DFT results

Task: estimate the r2SCAN meta-GGA result for monoclinic (P21/c) Hf₀.₅Zr₀.₅O₂ where Al occupies 6.25% of the cation sites and H occupies 3.12% of the anion sites (relaxed lattice parameters and positions (zero stress), one Hf₁₅Zr₁₅Al₂O₆₂H₂ SQS, no configurational averaging) (remark: not checked against measurements).
Answer: average ion-clamped dielectric constant ε∞ 4.63

Q: What does HSE06 hybrid DFT give for polar orthorhombic (Pca21) ZrO₂ with Tb on 18.8% of the cation sites and compensating vacancies on 4.69% of the O sites (relaxed lattice parameters and positions (zero stress), one Zr₂₆Tb₆O₆₁ SQS, no configurational averaging) (remark: not checked against measurements; the polar phase is strongly distorted; a more distorted form of the stress-free polar phase is lower)?
A: The average ion-clamped dielectric constant ε∞ is 4.49.

Task: estimate the r2SCAN+rVV10 result for tetragonal P42/nmc Hf₀.₅Zr₀.₅O₂ co-doped with La on 3.12% of cation sites and H on 1.56% of anion sites (relaxed lattice parameters and positions (zero stress), one Zr₁₆Hf₁₅LaO₆₃H SQS, no configurational averaging) (remark: not checked against measurements).
Answer: average ion-clamped dielectric constant ε∞ 4.93

Q: What does r2SCAN meta-GGA give for monoclinic Hf₀.₇₅Zr₀.₂₅O₂, space group P21/c, doped with barium (6.25% of cation sites) and containing 3.12% compensating oxygen vacancies (relaxed lattice parameters and positions (zero stress), one Hf₂₃Zr₇Ba₂O₆₂ SQS, no configurational averaging) (remark: not checked against measurements)?
A: The average ion-clamped dielectric constant ε∞ is 4.59.

Task: estimate the r2SCAN+rVV10 result for monoclinic (P21/c) Hf0.5Zr0.5O2 with Sr on 6.25% of the cation sites and Ta on 12.5% of the cation sites (stress-free, one quasi-random Hf13Zr13Ta4Sr2O64 cell) (remark: not checked against measurements).
Answer: average ion-clamped dielectric constant ε∞ 4.78